{"formula": "Sn2SSe", "sg": "Pmc21", "case": "sheet, 1 layer", "xc": "LDA", "reciprocal of the direction-averaged inverse hole effective mass [m0]": 0.145}
{"formula": "SnGeSi2O8", "sg": "P-1, no. 2", "xc": "WC", "reciprocal of the direction-averaged inverse hole effective mass [m0]": 1.356}
{"formula": "Pt3In5Ga(100)", "sg": "I-4m2, no. 119", "case": "6.8 Å film", "xc": "PBE", "density of electronic states g(E) within roughly 0.2 eV on either side of the Fermi level [states/eV per atom]": 0.491}
{"formula": "TiSnSe4", "sg": "P21/m, no. 11", "xc": "PBE+D3(BJ)", "average spacing between neighboring layers [angstrom]": 5.938}
{"formula": "Al2PAs", "sg": "R3m, no. 160", "case": "Va_P^{×}, 28-atom cell, from the pure elements", "xc": "PBE+D3", "remark": "doubtful: it includes the strain energy of another functional's geometry", "energy of formation [eV]": 4.35}
{"formula": "TiGeO4", "sg": "Cmmm, no. 65", "xc": "r2SCAN", "mean high-frequency relative permittivity": 5.380, "zero-frequency electronic refractive index (directional average)": 2.320}
{"formula": "Sc6CdIn", "sg": "P-6m2", "case": "neutral Cd interstitial, 24-atom cell", "xc": "PBEsol", "density of electronic states g(E) within roughly 0.4 eV on either side of the Fermi level [states/eV per atom]": 1.244}
{"formula": "eta-AuSn4(001)", "sg": "Ccce, no. 68", "case": "6.5 Å film", "xc": "optB88-vdW", "work function [eV]": 4.11}
{"formula": "CdAl2S2O2", "sg": "Imma, no. 74", "xc": "SCAN", "theoretical E_g [eV]": 1.64}
{"formula": "Mg3Cd", "sg": "P63/mmc", "xc": "PBE", "lattice constant a [angstrom]": 6.312, "cell length c [angstrom]": 5.066, "density [g/cc]": 3.521, "average nearest-neighbor distance [angstrom]": 3.112, "minimum interatomic distance [angstrom]": 3.112, "experimental value": "a = 6.31, c = 5.08 Å (D0_19)"}
{"formula": "BiSbTe3", "sg": "Immm, no. 71", "case": "As_Te (next to 4 Bi and 2 Sb), 8.33% As", "xc": "PBEsol+D3(BJ)", "remark": "doubtful: differences from other cells or methods may come from unequal k-meshes, smearings or other settings", "density of electronic states g(E) within roughly 0.4 eV on either side of the Fermi level [states/eV per atom]": 0.623}
{"formula": "HfScB4", "sg": "Immm, no. 71", "xc": "WC", "remark": "doubtful: it includes the strain energy of another functional's geometry", "E_f [eV per atom]": -0.99}